Simulation summary

C16 CuAl₂, (001)-plane biaxial strain: +3%, cell clamped out of plane | PET-OMat-S (machine-learned potential) | strain energy: 16.84 meV atom⁻¹ | mean in-plane stress σ∥ (positive = tensile): 5.660 GPa
AlGaAsP in Pmm2, -2.4% biaxial strain in the (010) plane | PET-OMAD-S (machine-learned potential) | strain energy: 11.90 meV atom⁻¹ | mean in-plane stress σ∥ (positive = tensile): -3.726 GPa
spinel cadmium selenochromite in Fd-3m, No. 227, +1% uniaxial strain parallel to [111] | CHGNet 0.3.0 (machine-learned potential) | strain energy: 0.293 meV atom⁻¹ | uniaxial stress (tension positive): 0.423 GPa
GST225 in Cm, No. 8, -1% equibiaxial strain in (001) | PBE (remark: doubtful) | strain energy: 1.776 meV atom⁻¹